At the r²SCAN level, monoclinic Ba3Zn2In3 (C2/m, no. 12) shows an imaginary part of the dielectric constant due to interband transitions at 3 eV of 8.7 and an imaginary part of the dielectric constant due to interband transitions at 5 eV of 3.5.